Simulation summary

Compound; Space group; Case; Theory; Remark; Result
orthorhombic YNiSi2; Cmcm; -; DFT-r2SCAN; -; "solar absorptance of a flat surface 46 %; plasmonic quality factor −ε_1/ε_2 at 633 nm 0.00; reflectance R at λ = 633 nm 48 %"
hexagonal SrCaHg6; P-6m2; -; DFT-r2SCAN; -; calculated energy band gap 0.00 eV
rhombohedral Na3BaSrN; R3m; -; DFT-r2SCAN; -; total magnetic moment per atom 0.00 μB per atom
Ti2SnC MAX phase; P63/mmc; -; DFT-r2SCAN; -; 300 K resistivity of 8-nm-wide square nanowires calculated with the r²SCAN functional 20.7 μΩ-cm
Na3Sc7S12; C2/m; -; DFT-r2SCAN; -; cell volume per atom 20.6 Å³/atom
Li3TlF6; P-3c1; -; DFT-r2SCAN; -; static relative permittivity 8.5
hexagonal Sm3AuSnS7; P63; -; DFT-r2SCAN; -; formation energy from the elements -1.63 eV atom⁻¹
monoclinic Zr2HS3Br3; Cm; -; DFT-r2SCAN; -; clamped-ion permittivity ε_∞ computed with the r2SCAN functional 5.00
rhombohedral NaHoS2; R-3m; -; r²SCAN+rVV10; 4f levels left out; calculated energy band gap 2.63 eV
cubic MgZrOs2; Fm-3m; -; r²SCAN+rVV10, for the best-conducting or the mean polarisation; -; lowest plasmon resonance energy (max-conductivity or avg. polarization) 12.83 eV
PtAg; P63/mmc; -; DFT-r2SCAN; -; formation energy from the elements -0.08 eV atom⁻¹
Ra2AuHg; Fm-3m; -; DFT-r2SCAN; -; total magnetic moment per atom 0.00 μB per atom
tetragonal BaOsN2; P4/mmm; -; DFT-r2SCAN; -; "D_calc 9.00 g/cm^3; cohesive energy E_c 5.42 eV atom⁻¹; DOS at E_F 0.361 per eV per atom"
CsRbLi2Cl4; P4mm; -; the Bethe-Salpeter equation (on r²SCAN's bands); -; "lowest singlet exciton binding energy from the Bethe–Salpeter equation 1.037 eV; energy offset ΔE of the lowest optically bright exciton from the lowest singlet state 0.000 meV; E(first non-dark singlet) − E(S_1) 0.000 meV; total oscillator strength of the lowest bright exciton 4.91 per nm³; lowest bright exciton oscillator strength for optimally polarised light 7.4 per nm³; singlet–triplet energy gap ΔE_ST 220.5 meV"
LaH3; P63cm; temperature: 300, bands: hse06, carriers: holes, doping: 19; AMSET without the carriers' screening of phonons (r²SCAN's bands fitted to HSE06's, with spin-orbit coupling); -; AMSET-predicted Seebeck coefficient α at n_h = 10¹⁹ cm⁻³ and T = 300 K 175 uV/K
monoclinic Cs2TeSeS; Cc; -; DD-RSH-CAM with spin-orbit coupling; -; calculated energy by which the lowest direct gap exceeds the band gap with the DD-RSH-CAM functional 0.02 eV
SmInSe2; R-3m; -; DFT-HSE06; 4f levels left out; calculated minimum vertical gap between the valence and conduction bands 1.91 eV
orthorhombic RbPbCl3; Cmcm; -; r²SCAN+rVV10; -; "maximum Brillouin figure of merit n⁷p²/(ρv) 667 10⁻⁹ m² s/kg; pressure derivative of the average refractive index (dn/dP) 34.65 10⁻³ per GPa; highest photoelastic stress coefficient 64.9 per TPa; max. AOFM for longitudinal acoustic waves 67.4 10⁻¹⁵ s³/kg"
cubic Li2PdGe; F-43m; -; DFT-PBEsol; -; cell volume per atom 13.4 Å³/atom
monoclinic CsLiHfZrS5; Cm; -; DFT-r2SCAN; -; electronic contribution to the dielectric constant 4.94
Li2MgSiS4; Pmn21; -; time-dependent r²SCAN; -; main EELS peak energy (TDDFT) 18.0 eV
monoclinic Ir3O6(O2); P2/m; -; vdW-DF3-opt2; -; "D_calc 9.62 g/cm^3; decomposition energy (negative if stable) 98 meV atom⁻¹; DOS at E_F 0.59 per eV per atom"
monoclinic BaSb2S4; P21; -; DFT-HSE06; -; "calculated minimum vertical gap between the valence and conduction bands 1.70 eV; calculated band gap with SOC 1.63 eV"
orthorhombic Cu2ZnSiSe4; Pmn21; -; DFT-r2SCAN; -; total magnetic moment per atom 0.00 μB per atom